First-principles data

DFT (LDA) run on YSb3Te6 in #8, cell parameters taken from BiSb3Te6 (remark: doubtful: the gap is so narrow that the bands may be inverted) finished: average electron effective mass = 0.16 m_e
optB86b-vdW run on ScSn2BiO6 in #44 (remark: doubtful: the gap is so narrow that the bands may be inverted) finished: average electron effective mass = 0.62 m_e